Computed values

Formula	Space group	Theory	Remark	Result
monoclinic LiSiGeAs3	Cc	PET-MAD-S 1.6 (machine-learned potential)	-	GH 26.77 GPa; Hill Young's modulus EH 68.04 GPa; highest phonon frequency at q = 0 for the cell used in the calculation 425.3 1/cm; energy of mixing ΔE_mix (reference states: LiGe2As3 and LiSi2As3, both in space group Imm2) -3.490 meV per atom; isotropic Poisson ratio (VRH) 0.271; speed of sound (longitudinal, polycrystalline) 4.546 km s⁻¹
monoclinic BaSeS	Cc	PET-OMAD-S+D3(BJ) (machine-learned potential)	-	GH 8.33 GPa; Hill Young's modulus EH 23.19 GPa; highest phonon frequency at q = 0 for the cell used in the calculation 284.4 1/cm; energy of mixing ΔE_mix (reference states: BaS2 and BaSe2, both in space group C2/c) 26.43 meV per atom; isotropic Poisson ratio (VRH) 0.391; speed of sound (longitudinal, polycrystalline) 3.125 km s⁻¹
tetragonal Ga2CuAsTe2	I-4m2	PET-MAD-S 1.6 (machine-learned potential)	-	GH 28.58 GPa; Hill Young's modulus EH 72.98 GPa; elastic modulus C11 98.49 GPa; elastic modulus C12 22.10 GPa; elastic modulus C13 42.09 GPa; elastic modulus C33 80.41 GPa
monoclinic Mo2Ti3HfC4N2	C2	MACE-MPA-0 (machine-learned potential)	-	GH 155.2 GPa; Hill Young's modulus EH 390.6 GPa; highest phonon frequency at q = 0 for the cell used in the calculation 696.2 1/cm; isotropic Poisson ratio (VRH) 0.259; speed of sound (longitudinal, polycrystalline) 7.815 km s⁻¹; polycrystalline transverse sound velocity 4.459 km s⁻¹
GeSSe	P21/c	PET-OMat-S+D3(BJ) (machine-learned potential)	-	GH 9.88 GPa; Hill Young's modulus EH 25.03 GPa; isotropic Poisson ratio (VRH) 0.267
orthorhombic dicobalt carbide (Co2C)	Pnnm	r2SCAN	doubtful: the cells may be in different spin or electronic states, so their differences needn't come from the stated change	GH 117.8 GPa; Hill Young's modulus EH 309.9 GPa
Ti2Nb2C3N	R-3m	SevenNet-0 (machine-learned potential)	-	GH 133.8 GPa; Hill Young's modulus EH 346.8 GPa; elastic modulus C11 451.2 GPa; elastic modulus C12 190.4 GPa; elastic modulus C13 211.1 GPa; elastic modulus C33 418.3 GPa
GaGeSe	R-3m	PET-OMat-S+D3(BJ) (machine-learned potential)	-	GH 21.78 GPa; Hill Young's modulus EH 54.74 GPa; elastic modulus C11 98.37 GPa; elastic modulus C12 29.49 GPa; elastic modulus C13 13.03 GPa; elastic modulus C33 51.91 GPa
monoclinic ZnHgBe2Se4	Cm	PBEsol	-	GH 29.84 GPa; Hill Young's modulus EH 77.65 GPa; isotropic Poisson ratio (VRH) 0.301
orthorhombic GaMg3	Cmcm	PET-OMat-S (machine-learned potential)	-	GH 20.90 GPa; Hill Young's modulus EH 53.59 GPa; isotropic Poisson ratio (VRH) 0.282; speed of sound (longitudinal, polycrystalline) 4.949 km s⁻¹; polycrystalline transverse sound velocity 2.726 km s⁻¹; θD^el 327.6 K
monoclinic Ni5Pd2Co2	C2/m	EAM (force field)	-	GH 58.80 GPa; Hill Young's modulus EH 157.2 GPa; isotropic Poisson ratio (VRH) 0.336; speed of sound (longitudinal, polycrystalline) 4.978 km s⁻¹; polycrystalline transverse sound velocity 2.471 km s⁻¹; θD^el 361.1 K
monoclinic Hg3Pb3SeTe4S	Cm	PET-OMAD-S (machine-learned potential)	-	GH 7.19 GPa; Hill Young's modulus EH 19.95 GPa; highest phonon frequency at q = 0 for the cell used in the calculation 238.7 1/cm; energy of mixing ΔE_mix (reference states: Pb3Hg3SeTe5 and Pb3Hg3SeS5, both in space group Cm) 14.65 meV per atom; isotropic Poisson ratio (VRH) 0.387; speed of sound (longitudinal, polycrystalline) 2.242 km s⁻¹
tetragonal Pt8V	I4/mmm	MACE-MPA-0 (machine-learned potential)	-	GH 81.32 GPa; Hill Young's modulus EH 221.4 GPa; elastic modulus C11 379.0 GPa; elastic modulus C12 191.8 GPa; elastic modulus C13 230.5 GPa; elastic modulus C33 336.3 GPa
monoclinic Sn2GeS2Se4	C2/m	PET-OMat-S+D3(BJ) (machine-learned potential)	-	GH 18.76 GPa; Hill Young's modulus EH 48.15 GPa; isotropic Poisson ratio (VRH) 0.283
rhombohedral silver orthotellurate (Ag6TeO6)	R-3	MACE-MPA-0 (machine-learned potential)	-	GH 13.87 GPa; Hill Young's modulus EH 38.16 GPa; elastic modulus C11 81.21 GPa; elastic modulus C12 40.72 GPa; elastic modulus C13 44.19 GPa; elastic modulus C33 52.84 GPa
In4GaAs2Sb3	I-4m2	PET-MAD-S 1.6 (machine-learned potential)	-	GH 24.35 GPa; Hill Young's modulus EH 62.56 GPa; elastic modulus C11 84.74 GPa; elastic modulus C12 21.55 GPa; elastic modulus C13 37.88 GPa; elastic modulus C33 71.32 GPa
monoclinic W5NbTa2	P2/m	PET-MAD-S 1.6 (machine-learned potential)	-	GH 89.45 GPa; Hill Young's modulus EH 232.9 GPa; isotropic Poisson ratio (VRH) 0.302
orthorhombic V4TaSi	Cmmm	PET-OMat-S (machine-learned potential)	-	GH 41.24 GPa; Hill Young's modulus EH 115.1 GPa; highest phonon frequency at q = 0 for the cell used in the calculation 361.6 1/cm; energy of mixing ΔE_mix (reference states: V5Si and Ta5Si, both in space group Cmmm) 68.2 meV per atom; isotropic Poisson ratio (VRH) 0.395; speed of sound (longitudinal, polycrystalline) 5.430 km s⁻¹
hexagonal Sc3YMg3	P6_3/m	PET-OMAD-S (machine-learned potential)	-	GH 25.53 GPa; Hill Young's modulus EH 63.91 GPa; elastic modulus C11 70.60 GPa; elastic modulus C12 32.45 GPa; elastic modulus C13 21.71 GPa; elastic modulus C33 93.86 GPa
tetragonal CuZr8	I4/mmm	PET-MAD-S 1.6 (machine-learned potential)	doubtful: it relaxed to a cell whose proportions differ from the given one's by over 8%	GH 22.19 GPa; Hill Young's modulus EH 61.04 GPa; elastic modulus C11 112.3 GPa; elastic modulus C12 68.17 GPa; elastic modulus C13 73.65 GPa; elastic modulus C33 85.38 GPa
monoclinic Sn4TiS5Se5	Cm	PET-OMAD-S+D3(BJ) (machine-learned potential)	doubtful: it relaxed to a cell whose proportions differ from the given one's by over 8%	GH 24.12 GPa; Hill Young's modulus EH 61.35 GPa; isotropic Poisson ratio (VRH) 0.272
TiVRhGa	F-43m	MACE-MPA-0 (machine-learned potential)	-	GH 91.53 GPa; Hill Young's modulus EH 235.5 GPa; elastic modulus C11 275.8 GPa; elastic modulus C12 137.7 GPa; elastic modulus C44 110.6 GPa; isotropic Poisson ratio (VRH) 0.286
monoclinic Ni2PtCo3	C2/m	EAM (force field)	-	GH 60.88 GPa; Hill Young's modulus EH 164.5 GPa; isotropic Poisson ratio (VRH) 0.351; speed of sound (longitudinal, polycrystalline) 4.741 km s⁻¹; polycrystalline transverse sound velocity 2.272 km s⁻¹; θD^el 337.1 K
HP3-silicon disulfide	-	PBEsol	-	GH 19.37 GPa; Hill Young's modulus EH 46.96 GPa; elastic modulus C11 54.75 GPa; elastic modulus C12 -3.24 GPa; elastic modulus C13 26.64 GPa; elastic modulus C33 48.22 GPa